Formula & System & Method & Remark & Result \\
\hline
amorphous In-Ga-Zn-O (In:Ga:Zn = 3:1:2) & O atom (bonded to 2 In, 1 Ga and 1 Zn; 3.03 Å from the defect) at an O vacancy holding two H (charge +2; as one H on metal and a hydroxyl; the missing O was bonded to 1 In, 1 Ga and 2 Zn; nearest metals Zn at 1.7 Å, Ga at 2.0 Å, Zn at 2.1 Å, In at 3.0 Å and Ga at 3.4 Å) & LAK on r2SCAN geometries & such values missed their lab check; a learned potential made the glass; includes a lasting rearrangement of the glass & ¹⁷O QCC (C_Q) 3.52 MHz \\
underdense amorphous InGaZnO$_4$ of density 5.24 g/cm³ & O atom (bonded to 1 Ga and 2 Zn at 1.84 to 2.01 Å), defect-free, melt-quenched sample 2 & HSE06 on r2SCAN geometries & such values missed their lab check; a learned potential made the glass & ¹⁷O QCC (C_Q) 4.01 MHz \\
amorphous In-Ga oxide (In:Ga = 1:5) & O atom (bonded to 1 In and 2 Ga at 1.84 to 2.07 Å) (the lower in coupling of 2 such), defect-free, quenched sample 1 & r2SCAN & such values missed their lab check; a learned potential made the glass & ¹⁷O QCC (C_Q) 4.77 MHz; quadrupolar asymmetry parameter η$_Q$ 0.31 \\
amorphous Ga2O3 & O atom (bonded to 3 Ga at 1.82 to 2.00 Å), defect-free, quenched sample 3 & r2SCAN & such values missed their lab check; a learned potential made the glass & ¹⁷O QCC (C_Q) 5.98 MHz; quadrupolar asymmetry parameter η$_Q$ 0.30 \\
amorphous Ga-Zn mixed oxide with a molar Ga-to-Zn ratio of 1:1 & O atom (bonded to 2 Ga and 1 Zn at 1.84 to 1.98 Å), defect-free, melt-quenched sample 1 & HSE06 on r2SCAN geometries & such values missed their lab check; a learned potential made the glass & ¹⁷O QCC (C_Q) 5.92 MHz \\
amorphous In-Zn mixed oxide with a molar In-to-Zn ratio of 1:1 & O atom (bonded to 4 In; to 3 In without the defect; 3.24 Å from the defect) at interstitial H (charge -1; as H on metal; nearest metals Zn at 1.6 Å, In at 1.9 Å, Zn at 2.4 Å, Zn at 2.7 Å and In at 2.8 Å) & HSE06 on r2SCAN geometries & such values missed their lab check; a learned potential made the glass; usually not the lowest form at this charge & ¹⁷O QCC (C_Q) 3.80 MHz \\
amorphous In-Ga-Zn-O (In:Ga:Zn = 1:3:2) & O atom (bonded to 1 In and 3 Ga at 1.94 to 2.23 Å), defect-free, melt-quenched sample 3 & r2SCAN with semicore states & such values missed their lab check; a learned potential made the glass; the sign means little, as η is near 1 & ¹⁷O QCC (C_Q) -1.90 MHz \\
amorphous In-Ga mixed oxide with a molar In-to-Ga ratio of 2:1 & O atom (bonded to 5 In; 2.99 Å from the defect) at interstitial H (charge +1; as a hydroxyl; nearest metals In at 2.4 Å, In at 2.6 Å, In at 2.7 Å, In at 2.7 Å and Ga at 2.9 Å) & HSE06 on r2SCAN geometries & such values missed their lab check; a learned potential made the glass & ¹⁷O QCC (C_Q) -2.29 MHz \\
amorphous In-Ga-Zn-O (In:Ga:Zn = 4:1:1) & O atom (bonded to 2 In and 1 Ga at 1.93 to 2.14 Å), defect-free, melt-quenched sample 1 & r2SCAN & such values missed their lab check; a learned potential made the glass & ¹⁷O QCC (C_Q) -3.74 MHz; quadrupolar asymmetry parameter η$_Q$ 0.85 \\
amorphous In-Ga-Zn-O (In:Ga:Zn = 5:1:3) & O atom (bonded to 3 In and 1 Zn; 3.70 Å from the defect) at interstitial H (charge +1; as a hydroxyl; nearest metals In at 2.3 Å, In at 2.5 Å, In at 2.6 Å, Ga at 2.6 Å and In at 3.2 Å) & LAK on r2SCAN geometries & such values missed their lab check; a learned potential made the glass & ¹⁷O QCC (C_Q) 1.60 MHz \\
amorphous In-Ga-Zn-O (In:Ga:Zn = 2:2:1) & O atom (bonded to 3 In and 1 Ga at 1.97 to 2.37 Å), defect-free, melt-quenched sample 8 & r2SCAN & such values missed their lab check; a learned potential made the glass & ¹⁷O QCC (C_Q) -1.19 MHz; quadrupolar asymmetry parameter η$_Q$ 0.75 \\
amorphous In-Ga-Zn-O (In:Ga:Zn = 1:1:4) & O atom (bonded to 1 Ga and 3 Zn; 3.87 Å from the defect) at interstitial H (charge -1; as H on metal; nearest metals Zn at 1.6 Å, Zn at 1.7 Å, Zn at 2.9 Å, Ga at 3.2 Å and In at 3.5 Å) & LAK on r2SCAN geometries & such values missed their lab check; a learned potential made the glass; usually not the lowest form at this charge; includes a lasting rearrangement of the glass & ¹⁷O QCC (C_Q) -2.18 MHz \\
amorphous In-Ga-Zn-O (In:Ga:Zn = 2:1:1) & O atom (bonded to 3 In and 1 Zn; 3.28 Å from the defect) at an O vacancy (charge +2; the missing O was bonded to 2 In and 1 Zn; nearest metals In at 2.5 Å, In at 2.5 Å, Zn at 2.6 Å, Ga at 2.7 Å and Ga at 3.4 Å) & r2SCAN & such values missed their lab check; a learned potential made the glass & ¹⁷O QCC (C_Q) 2.20 MHz; quadrupolar asymmetry parameter η$_Q$ 0.63 \\
amorphous In-Ga-Zn-O (In:Ga:Zn = 1:1:2) & O atom (bonded to 1 In, 1 Ga and 1 Zn; 3.11 Å from the defect) at an O vacancy holding two H (charge +2; as one H on metal and a hydroxyl; the missing O was bonded to 1 In, 1 Ga and 2 Zn; nearest metals In at 2.0 Å, Zn at 2.2 Å, Zn at 2.4 Å, Ga at 2.6 Å and Zn at 3.5 Å) & LAK on r2SCAN geometries & such values missed their lab check; a learned potential made the glass; includes a lasting rearrangement of the glass & ¹⁷O QCC (C_Q) 4.07 MHz \\
amorphous In-Zn oxide (In:Zn = 5:1) & O atom (bonded to 4 In; to 3 In without the defect; 2.35 Å from the defect) at interstitial H (charge -1; as H on metal; nearest metals In at 1.9 Å, In at 1.9 Å, In at 2.1 Å, In at 3.0 Å and In at 3.2 Å) & r2SCAN & such values missed their lab check; a learned potential made the glass; usually not the lowest form at this charge & ¹⁷O QCC (C_Q) 1.00 MHz; quadrupolar asymmetry parameter η$_Q$ 0.24 \\
amorphous In-Ga-Zn-O (In:Ga:Zn = 1:3:6) & O atom (bonded to 1 Ga and 3 Zn; 3.30 Å from the defect) at an O vacancy holding two H (charge 0; as two H on metals; the missing O was bonded to 1 Ga and 3 Zn; nearest metals Ga at 1.9 Å, Zn at 2.0 Å, Zn at 2.0 Å, Zn at 2.3 Å and Ga at 3.4 Å) & HSE06 on r2SCAN geometries & such values missed their lab check; a learned potential made the glass & ¹⁷O QCC (C_Q) -3.65 MHz \\
amorphous In-Ga mixed oxide with a molar In-to-Ga ratio of 3:1 & O atom (neighbours In at 2.05 Å (which has 4 O), In at 2.11 Å (6 O), In at 2.13 Å (4 O); 2.97 Å from the defect) at an O vacancy holding one H (charge -1; as H on metal; the missing O was bonded to 2 In and 1 Ga; nearest metals In at 2.0 Å, In at 2.0 Å, In at 3.4 Å, In at 3.4 Å and In at 3.5 Å) & HSE06 on r2SCAN geometries & such values missed their lab check; a learned potential made the glass; metals trap two of the electrons, and in HSE06 such forms are almost never as stable as charge +1 & ¹⁷O QCC (C_Q) 5.60 MHz; quadrupolar asymmetry parameter η$_Q$ 0.38 \\
amorphous In-Ga-Zn-O (In:Ga:Zn = 5:1:6) & O atom (bonded to 2 In and 2 Zn; 3.78 Å from the defect) at an O vacancy (charge 0; the missing O was bonded to 1 In and 3 Zn; nearest metals In at 1.5 Å, Zn at 1.5 Å, Zn at 2.4 Å, Zn at 2.9 Å and In at 3.5 Å) & HSE06 on r2SCAN geometries & such values missed their lab check; a learned potential made the glass; it may ionize in a larger cell & ¹⁷O QCC (C_Q) -3.80 MHz \\
amorphous In-Zn mixed oxide with a molar In-to-Zn ratio of 2:1 & O atom (bonded to 4 In; 3.02 Å from the defect) at an O vacancy holding two H (charge 0; as two H on metals; the missing O was bonded to 2 In and 2 Zn; nearest metals In at 2.1 Å, Zn at 2.2 Å, Zn at 2.3 Å, In at 2.3 Å and Zn at 3.3 Å) & HSE06 on r2SCAN geometries & such values missed their lab check; a learned potential made the glass & ¹⁷O QCC (C_Q) -2.38 MHz \\
amorphous In-Ga-Zn oxide (In:Ga:Zn = 4:2:3) & O atom (bonded to 3 In and 1 Zn; 2.42 Å from the defect) at an O vacancy (charge +2; the missing O was bonded to 2 In and 2 Zn; nearest metals In at 2.2 Å, Zn at 2.3 Å, Zn at 2.4 Å, In at 2.5 Å and In at 3.4 Å) & r2SCAN & such values missed their lab check; a learned potential made the glass & ¹⁷O QCC (C_Q) -3.50 MHz; quadrupolar asymmetry parameter η$_Q$ 0.54 \\
amorphous In-Ga-Zn-O (In:Ga:Zn = 1:2:1) & O atom (bonded to 2 Ga and 1 Zn; 3.43 Å from the defect) at interstitial H (charge -1; as a hydroxyl; nearest metals Zn at 2.4 Å, Ga at 2.5 Å, Zn at 2.6 Å, Ga at 2.7 Å and Zn at 2.7 Å) & r2SCAN & such values missed their lab check; a learned potential made the glass; it may ionize in a larger cell; metals trap two of the electrons, and in HSE06 such forms are almost never as stable as charge +1 & ¹⁷O QCC (C_Q) 4.65 MHz; quadrupolar asymmetry parameter η$_Q$ 0.78 \\
amorphous In-Ga-Zn-O (In:Ga:Zn = 2:1:2) & O atom (neighbours Ga at 1.79 Å (which has 4 O), In at 2.09 Å (5 O), In at 2.13 Å (5 O); 2.31 Å from the defect) at an O vacancy holding one H (charge +1; as H on metal; the missing O was bonded to 2 In, 1 Ga and 1 Zn; nearest metals Zn at 1.9 Å, In at 2.2 Å, Ga at 2.4 Å, In at 2.6 Å and Zn at 3.1 Å) & r2SCAN & such values missed their lab check; a learned potential made the glass & ¹⁷O QCC (C_Q) 4.78 MHz; quadrupolar asymmetry parameter η$_Q$ 0.49 \\
amorphous In-Ga-Zn-O (In:Ga:Zn = 10:1:1) & O atom (bonded to 3 In and 1 Ga; 3.52 Å from the defect) at interstitial H (charge -1; as H on metal; nearest metals In at 1.8 Å, In at 2.1 Å, In at 2.8 Å, In at 2.8 Å and In at 2.8 Å) & HSE06 on r2SCAN geometries & such values missed their lab check; a learned potential made the glass; usually not the lowest form at this charge & ¹⁷O QCC (C_Q) -2.98 MHz \\
amorphous In-Ga-Zn-O (In:Ga:Zn = 2:3:1) & O atom (bonded to 2 Ga and 1 Zn; 3.32 Å from the defect) at an O vacancy (charge 0; the missing O was bonded to 1 In and 2 Ga; nearest metals In at 1.4 Å, Ga at 2.0 Å, Ga at 2.5 Å, Zn at 3.5 Å and Ga at 3.5 Å) & r2SCAN & such values missed their lab check; a learned potential made the glass & ¹⁷O QCC (C_Q) 5.53 MHz; quadrupolar asymmetry parameter η$_Q$ 0.45 \\